First-principles data

Formula; System; Method; Remark; Result
clean (0001) surface of ruthenium; "tetrakis(dimethylamido)hafnium adsorbed on a full inhibitor layer of bis(dimethylamino)dimethylsilane (bound by SiMe2(NMe2)2 → SiC6H17N2* + ½ H2; 1.9 per nm²), slab cell with a surface area of 1.57 nm²"; transition-state theory on r2SCAN+rVV10; "not checked against measurements; with estimated vibrations"; base-10 logarithm of the rate constant for desorption of the intact molecule in s⁻¹ at 150 °C 11.6
clean (111) surface of copper; "methoxo(methyl)bis(methylcyclopentadienyl)hafnium adsorbed on a full inhibitor layer of butylphosphonic acid (bound by BuPO3H2 → PC4H10O3* + ½ H2; 5.4 per nm²), less one molecule per cell,, slab cell with a surface area of 1.48 nm²"; transition-state theory on optB88-vdW//r2SCAN+rVV10; "not checked against measurements; the reference layer relaxed to a lower form; with estimated vibrations"; "base-10 logarithm of the rate constant for desorption of the intact molecule in s⁻¹ at 150 °C 10.3; base-10 logarithm of the rate constant for desorption of the intact molecule in s⁻¹ at 250 °C 12.0; base-10 logarithm of the rate constant for desorption of the intact molecule in s⁻¹ at 350 °C 13.0"
methylated a-SiO₂ (SiOCH model) with 2.8 Si-CH₃ and 1.4 OH per nm²; BCl3 adsorbed, slab cell with a surface area of 1.45 nm²; transition-state theory on HSE06-D3(BJ)//r2SCAN+rVV10; "not checked against measurements; one patch of a glass that a learned potential made; the slab may have a lower form"; "base-10 logarithm of the rate constant for desorption of the intact molecule in s⁻¹ at 150 °C 12.1; base-10 logarithm of the rate constant for desorption of the intact molecule in s⁻¹ at 250 °C 13.0"
bare (100) face of TiN; "bis(ethylcyclopentadienyl)ruthenium adsorbed on a full inhibitor layer of pivalic acid (bound by tBuCOOH → C5H9O2* + ½ H2; 3.9 per nm²), slab cell with a surface area of 1.78 nm²"; transition-state theory on optB88-vdW//r2SCAN+rVV10; "not checked against measurements; its electronic state is in doubt; the reference layer relaxed to a lower form; with estimated vibrations"; "base-10 logarithm of the rate constant for desorption of the intact molecule in s⁻¹ at 150 °C 11.2; base-10 logarithm of the rate constant for desorption of the intact molecule in s⁻¹ at 250 °C 12.6"
clean (110) surface of tungsten; "tetrakis(dimethylamido)hafnium adsorbed on a full inhibitor layer of benzaldehyde (bound by benzaldehyde → C7H5O* + ½ H2; 2.0 per nm²), slab cell with a surface area of 1.48 nm²"; transition-state theory on optB88-vdW//r2SCAN+rVV10; "not checked against measurements; with estimated vibrations"; base-10 logarithm of the rate constant for desorption of the intact molecule in s⁻¹ at 150 °C 11.5
amorphous TiO₂ with 4.1 OH/nm²; "bis(ethylcyclopentadienyl)ruthenium adsorbed on a full inhibitor layer of 3-hexyne (bound by hexyne + H* → C6H11*; 2.7 per nm²), slab cell with a surface area of 1.46 nm²"; transition-state theory on rev-vdW-DF2//r2SCAN+rVV10; "not checked against measurements; one patch of a glass that a learned potential made; with estimated vibrations"; base-10 logarithm of the rate constant for desorption of the intact molecule in s⁻¹ at 150 °C 12.6
amorphous Al₂O₃ with 7.2 OH/nm²; "bis(ethylcyclopentadienyl)ruthenium adsorbed on a full inhibitor layer of aniline (bound by aniline + OH* → C6H6N* + H2O; 4.5 per nm²), slab cell with a surface area of 1.11 nm²"; transition-state theory on rev-vdW-DF2//r2SCAN+rVV10; "not checked against measurements; one patch of a glass that a learned potential made; the slab has a lower form; with estimated vibrations"; base-10 logarithm of the rate constant for desorption of the intact molecule in s⁻¹ at 150 °C 12.4
clean (110) surface of molybdenum; "tricarbonyl(cycloheptatriene)molybdenum adsorbed on a full inhibitor layer of ethanol (bound by EtOH → C2H5O* + ½ H2; 5.9 per nm²), less one molecule per cell,, slab cell with a surface area of 1.54 nm²"; transition-state theory on r2SCAN+rVV10; "not checked against measurements; it binds more strongly between the inhibitors; the reference layer relaxed to a lower form; with estimated vibrations"; base-10 logarithm of the rate constant for desorption of the intact molecule in s⁻¹ at 150 °C 12.0
amorphous HfO₂ with 6.7 OH/nm²; full inhibitor layer of pyridine (bound by pyridine → pyridine*), 1.19 nm² supercell, coverage of 1.7 molecules/nm²; transition-state theory on ωB97M-V//r2SCAN+rVV10; "r2SCAN+rVV10 missed its lab check on layers' densities and losses; one more molecule would fit; one patch of a glass that a learned potential made; this layer may not form"; "base-10 logarithm of the rate constant for desorption of the intact molecule in s⁻¹ at 150 °C 7.5; base-10 logarithm of the rate constant for desorption of the intact molecule in s⁻¹ at 250 °C 9.4; base-10 logarithm of the rate constant for desorption of the intact molecule in s⁻¹ at 350 °C 10.6; base-10 logarithm of the rate constant for desorption of the intact molecule in s⁻¹ at 450 °C 11.4"
amorphous MoO₃ with an OH density of 4.1 nm⁻², as a model of native Mo oxide; "MoO2Cl2 adsorbed on a full inhibitor layer of aniline (bound by aniline + OH* → C6H6N* + H2O; 2.7 per nm²), slab cell with a surface area of 1.46 nm²"; transition-state theory on rev-vdW-DF2//r2SCAN+rVV10; "not checked against measurements; one patch of a glass that a learned potential made; with estimated vibrations"; base-10 logarithm of the rate constant for desorption of the intact molecule in s⁻¹ at 250 °C 12.5
AlN(0001) surface terminated by NH₂ on three quarters of the top Al and by NH₃ on the remaining quarter; 3-hexyne adsorbed, slab cell with a surface area of 1.00 nm²; transition-state theory on rev-vdW-DF2//r2SCAN+rVV10; "not checked against measurements; the polar slab has an unscreened field"; base-10 logarithm of the rate constant for desorption of the intact molecule in s⁻¹ at 150 °C 12.4
a-Si₃N₄ with an areal density of 4.3 per nm² for NH₂ and 4.3 per nm² for NH; "MoCl5 adsorbed on a full inhibitor layer of octylphosphonic acid (bound by OctPO3H2 + NH2* → PC8H18O3* + NH3; 4.3 per nm²), slab cell with a surface area of 1.16 nm²"; transition-state theory on r2SCAN+rVV10; "not checked against measurements; one patch of a glass that a learned potential made; the slab has a lower form; with estimated vibrations"; base-10 logarithm of the rate constant for desorption of the intact molecule in s⁻¹ at 250 °C 12.7